First-principles data

Task: estimate the HSE06 hybrid DFT result for Cu on Ga's site in zinc-blende GaAs in F-43m (remark: spin-orbit coupling matters here, and is left out; may be too deep; less sure for a partly filled d or f shell; this method missed its lab check).
Answer: transition level above valence band (0/-1) 0.21 eV, transition level below conduction band (0/-1) 1.15 eV, transition level above valence band (-1/-2) 0.62 eV and transition level below conduction band (-1/-2) 0.74 eV
In experiments on GaAs (F-43m), the defect level above the valence band is 0.15 eV (for Cu, acceptor, Cu_A level), the defect level above the valence band is 0.47 eV (for Cu, double acceptor, second ionization level) and the defect level above the valence band is 0.15 eV (for Cu, double acceptor, first ionization). In experiments on GaAs (zincblende, F-43m), the defect level above the valence band is 0.14 eV (for Cu, acceptor).

Task: estimate the HSE06 hybrid DFT result for P<sub>O</sub> in beta-Ga<sub>2</sub>O<sub>3</sub> in C2/m (charge-state-specific ground-state geometry) (remark: its two charges lie on unlike sites or axes; not checked against measurements).
Answer: transition level above the valence band top at a hydrostatic volume change of -1.5% (+1/-1) 3.149 eV, transition level above the valence band top at a hydrostatic volume change of +1.5% (+1/-1) 3.163 eV, transition level above the valence band top at -2% biaxial strain in the (001) plane (+1/-1) 2.888 eV, transition level above the valence band top at +2% biaxial strain in the (001) plane (+1/-1) 3.334 eV, transition level above the valence band top at -1% strain under uniaxial stress along [100] (+1/-1) 3.088 eV and transition level above the valence band top at +1% strain under uniaxial stress along [100] (+1/-1) 3.218 eV

Task: estimate the r2SCAN+rVV10 result for one Rh atom on free-standing monolayer 1H-MoS2 with one S vacancy in the upper face (where it lands from above) (remark: this method missed its lab check).
Answer: height above the sheet's mid-plane 1.87 Å

Q: What does r2SCAN meta-GGA give for N on O's site in amorphous InGaZnO4 of low density (5.24 g/cm³) (charge +1, as N bonded to an O, with O bonded to Ga at 1.83 Å, Zn at 2.30 Å, and N bonded to Ga at 1.87 Å, Zn at 2.00 Å, Zn at 2.03 Å) (remark: a learned potential made the glass; the holes would rather be in the valence band)?
A: The O-N bond length is 1.534 Å, the highest harmonic wavenumber of the defect's atoms, with the host held is 784 cm-1, the Bader charge of that O is -0.90 e and the Bader charge of that N is -0.92 e.

Q: What does ωB97M-V//ωB97X-D3(BJ) give for gaseous Hf(NMe2)2(OiPr) (name: bis(dimethylamido)(isopropoxo)hafnium)?
A: The change in the cation's energy on relaxing from the neutral's geometry is -0.27 eV and the change in the anion's energy on relaxing from the neutral's geometry is -0.06 eV.

Q: What does RPBE//rev-vdW-DF2 give for HI* on Br-precovered Mo(110), 6.2 Br nm⁻² (lateral cell area: 1.12 nm²) (remark: the same calculation in rev-vdW-DF2 missed its lab check on clean surfaces)?
A: The adsorption energy (negative if bound) is 0.19 eV.

Task: estimate the B3LYP-D4/C-PCM with no outer waters result for [Ir(OH)<sub>4</sub>(H<sub>2</sub>O)<sub>2</sub>](aq) (octahedral, spin multiplicity 2).
Answer: O-H bond length of the most positive H 0.974 Å, zero-point energy 277.2 kJ/mol and coordination number of Ir 6

Q: What does DFT (PBEsol) give for lead-doped HfO<sub>2</sub> in the polar Pca2_1 phase, Pb on 9.38% of cation sites with compensating V_O on 4.69% of O sites (cell relaxed to zero stress, single Hf<sub>29</sub>Pb<sub>3</sub>O<sub>61</sub> SQS, all units switched together through Pbcm, oxygen penetrating the cation planes) (remark: not checked against measurements)?
A: The switching barrier is 127.2 meV per formula unit, the energy of the reversed state relative to the start, with the dopants left in place is 0.9 meV per formula unit and the spontaneous polarization (half the charge switched along c) is 62.9 μC/cm².

Q: What does RPBE//r2SCAN+rVV10 give for the reaction H(g) → H(surface) on initially clean Ni(110) after adsorption of 5.9 H atoms per nm² (A = 0.68 nm² per surface cell) (remark: r2SCAN+rVV10 missed its lab check; its electronic state is in doubt)?
A: The mean reaction energy (from zero up to this coverage) is -2.54 eV.

Q: What does PBE0-D3(BJ)//ωB97X-D3(BJ) give for the gas-phase ligand exchange Nb(CH3O)5 + AlH3 → NbH(CH3O)4 + AlH2(CH3O) (remark: not checked against measurements)?
A: The reaction enthalpy at 298 K is -20.0 kJ/mol.

Q: What does r2SCAN+rVV10 give for a free-standing HfO<sub>2</sub> slab (parent phase: polar orthorhombic Pca21, orientation: (111), cation layers: 5) (polar c axis, 1×2 supercell, 3 F⁻ adsorbed on the positive surface and as many O replaced by F on the negative surface per 90 Å² cell) (remark: the same calculation in HSE06 missed its lab check; the k-mesh can miss a band edge)?
A: The ionisation energy (from the bulk band edge, polarization's positive face) is 7.36 eV and the ionisation energy (from the bulk band edge, polarization's negative face) is 6.64 eV.

Task: estimate the DFT (PBEsol) result for Ruddlesden-Popper Sr3Ti2O7 with 4 Ba for Sr in 2 formula units (lowest arrangement found, stress-free, space group Fmm2, the ideal Ruddlesden-Popper cell's axes a ≤ b) (remark: not checked against measurements).
Answer: lattice constant a 3.950 Å, lattice constant b 3.950 Å, lattice constant c 20.978 Å, volume per formula unit 163.68 Å³, mean bond angle at the anions that join octahedra 175.9 degrees and largest deviation of a cell angle from 90° 0.1 degrees